Computed values

At the r²SCAN level, Sc$_{6}$BiAs$_{2}$P$_{3}$ (space group C2/m, monoclinic) shows a mean Bader charge on scandium atoms of 1.67 e, a mean Bader charge on bismuth atoms of -1.31 e, a mean Bader charge on arsenic atoms of -1.67 e and a mean Bader charge on phosphorus atoms of -1.78 e. According to r2SCAN+U, Y$_{8}$Cu$_{7}$MgO$_{20}$ (space group P1, triclinic) has a mean Bader charge on yttrium atoms of 2.24 e, a mean Bader charge on copper atoms of 1.11 e, a mean Bader charge on magnesium atoms of 1.74 e and a mean Bader charge on oxygen atoms of -1.37 e. According to r²SCAN, B2 LuZn (space group Pm-3m) has a mean Bader charge on lutetium atoms of 1.41 e and a mean Bader charge on zinc atoms of -1.41 e. According to r²SCAN, LaRhGa$_{2}$ (space group P2$_{1}$/m, monoclinic) has a mean Bader charge on lanthanum atoms of 1.42 e, a mean Bader charge on rhodium atoms of -1.19 e and a mean Bader charge on gallium atoms of -0.11 e. According to r²SCAN, LaAgAl (space group P-62m) has a mean Bader charge on lanthanum atoms of 1.34 e, a mean Bader charge on silver atoms of -1.41 e and a mean Bader charge on aluminum atoms of 0.07 e. At the r²SCAN level, Sr$_{4}$AgAu$_{2}$ (space group Cm, monoclinic) shows a mean Bader charge on strontium atoms of 1.23 e, a mean Bader charge on silver atoms of -1.48 e and a mean Bader charge on gold atoms of -1.72 e. At the r²SCAN level, Ti6FeTe2 (space group P-62m) shows a mean Bader charge on titanium atoms of 0.95 e, a mean Bader charge on iron atoms of -2.24 e and a mean Bader charge on tellurium atoms of -1.73 e. At the r²SCAN level, EuMg(CO3)2 (space group R-3) shows a mean Bader charge on europium atoms of 1.69 e, a mean Bader charge on magnesium atoms of 1.79 e, a mean Bader charge on carbon atoms of 2.37 e and a mean Bader charge on oxygen atoms of -1.37 e. At the r²SCAN level, Sc$_{4}$ZnGa$_{3}$ (space group R-3m, rhombohedral) shows a mean Bader charge on scandium atoms of 1.39 e, a mean Bader charge on zinc atoms of -1.09 e and a mean Bader charge on gallium atoms of -1.49 e. According to r²SCAN, Sr2Zr2Sb2OF2 (space group I4/mmm) has a mean Bader charge on strontium atoms of 1.61 e, a mean Bader charge on zirconium atoms of 1.56 e, a mean Bader charge on antimony atoms of -1.57 e, a mean Bader charge on oxygen atoms of -1.44 e and a mean Bader charge on fluorine atoms of -0.89 e. At the r2SCAN+rVV10 level, K$_{6}$InTe$_{4}$Cl (space group P6$_{3}$mc, hexagonal) shows a mean Bader charge on potassium atoms of 0.80 e, a mean Bader charge on indium atoms of 0.77 e, a mean Bader charge on tellurium atoms of -1.18 e and a mean Bader charge on chlorine atoms of -0.87 e. According to r²SCAN, Eu$_{2}$VSbO$_{7}$ (space group Ima2, orthorhombic) has a mean Bader charge on europium atoms of 1.94 e, a mean Bader charge on vanadium atoms of 2.16 e, a mean Bader charge on antimony atoms of 3.06 e and a mean Bader charge on oxygen atoms of -1.30 e.